Calculated properties

- Sc2InN3 (C2/m), +1.5% shear strain between [001] and [010]: PET-OMAD-S (machine-learned potential) strain energy per atom 1.151 meV atom⁻¹, shear component of the stress tensor 2.079 GPa
- Li2CrCoP2 (P-4m2): DFT (PBE) formation energy per atom -0.64 eV atom⁻¹
- KLaZr2O6 (I-42m): HSE06@PBE computed minimum direct energy gap 5.644 eV
- ZrSiC2 (P63mc): revPBE harmonic average of the effective mass of holes over crystal directions 0.219 m₀